{"compound": "Mo2Ta2S7Se", "space_group": "P3m1", "method": "PBE+D3(BJ)", "formation enthalpy [eV per atom]": -1.03}
{"compound": "CdZn2PSb", "space_group": "P4mm, no. 99", "method": "PET-OMat-S (machine-learned potential)", "formation enthalpy [eV per atom]": 0.07}
{"compound": "WMo3S8", "space_group": "Imm2", "method": "r2SCAN+D3(BJ)", "formation enthalpy [eV per atom]": -1.04}
{"compound": "AgFeGa4Se8", "space_group": "C2", "method": "DFT-PBE", "formation enthalpy [eV per atom]": -0.44}
{"compound": "In2GaAs3", "space_group": "P3m1", "method": "PBEsol+D3(BJ)", "remark": "doubtful: it includes the strain energy of another functional's geometry", "formation enthalpy [eV per atom]": -0.13}
{"compound": "CuIn", "space_group": "P3m1, no. 156", "method": "PBE+D3(BJ)", "formation enthalpy [eV per atom]": 0.25}
{"compound": "PbSnC2", "space_group": "P3m1, no. 156", "method": "PET-MAD-S 1.6 (machine-learned potential)", "formation enthalpy [eV per atom]": 1.09}
{"compound": "ordered Ge0.75Si0.25", "space_group": "P-3m1, no. 164", "method": "PET-OMat-S (machine-learned potential)", "formation enthalpy [eV per atom]": 0.02}
{"compound": "tetragonal lead titanate", "method": "SevenNet-0 (machine-learned potential)", "remark": "doubtful: it relaxed to a cell whose proportions differ from the given one's by over 8%", "formation enthalpy [eV per atom]": -2.36, "measured": "formation enthalpy = -1145.2 kJ/mol (tetragonal, 298 K)"}
{"compound": "Zr2NiAuIn", "space_group": "Cmmm, no. 65", "method": "DFT-r2SCAN", "remark": "doubtful: it includes the strain energy of another functional's geometry", "formation enthalpy [eV per atom]": -0.59}
{"compound": "rutile tin dioxide", "space_group": "P42/mnm, no. 136", "method": "DFT-r2SCAN", "remark": "doubtful: it includes the strain energy of another functional's geometry", "formation enthalpy [eV per atom]": -1.89, "measured": "formation enthalpy = -581 kJ/mol (tetragonal, 293 K)"}
{"compound": "KLaTi2O6", "space_group": "Amm2, no. 38", "method": "SevenNet-0 (machine-learned potential)", "formation enthalpy [eV per atom]": -3.09}
{"compound": "shandite-type Rh3Pb2S2", "method": "AM05", "formation enthalpy [eV per atom]": -0.35}
{"compound": "GaB2Al3Sb6", "space_group": "P31m", "method": "DFT (LDA)", "remark": "doubtful: it includes the strain energy of another functional's geometry", "formation enthalpy [eV per atom]": 0.13}
{"compound": "CdZnAl4O8", "space_group": "F-43m", "method": "optB88-vdW", "formation enthalpy [eV per atom]": -2.84}
{"compound": "GaAlNAs", "space_group": "R3m, no. 160", "method": "DFT-PBE", "formation enthalpy [eV per atom]": -0.20}
{"compound": "HfNb3Se8", "space_group": "Cmmm, no. 65", "method": "DFT-PBEsol", "formation enthalpy [eV per atom]": -0.77}
{"compound": "MnPtNi2", "space_group": "R-3m", "method": "DFT-PBE", "remark": "not the ground state; doubtful: it includes the strain energy of another functional's geometry", "formation enthalpy [eV per atom]": 0.02}
{"compound": "TiW3CN3", "space_group": "P3m1, no. 156", "method": "PET-OMat-S (machine-learned potential)", "formation enthalpy [eV per atom]": -0.51}
{"compound": "ordered W0.375Mo0.625N", "space_group": "Cm, no. 8", "method": "PET-OMat-S (machine-learned potential)", "formation enthalpy [eV per atom]": -0.42}
{"compound": "CoCu", "space_group": "Pmmn, no. 59", "method": "DFT-PBEsol", "formation enthalpy [eV per atom]": 0.11}
{"compound": "CsKSn2I6", "space_group": "P4/mmm", "method": "SevenNet-l3i5 (machine-learned potential)", "formation enthalpy [eV per atom]": -1.01}
{"compound": "CdZnW2O8", "space_group": "P2", "method": "DFT-PBEsol", "formation enthalpy [eV per atom]": -1.93}
{"compound": "YGaSn", "space_group": "P-62m, no. 189", "method": "DFT-PBEsol", "formation enthalpy [eV per atom]": -0.60}